First-principles data

We ran r2SCAN+rVV10 on BaMnO2 [P4/mmm] and found that its calculated band gap E_g is 0.0 eV.

We ran rev-vdW-DF2 on C₂HO₂NS₂ [P2₁/c, monoclinic] and found that its net magnetic moment μ is 0.0 μ_B/atom.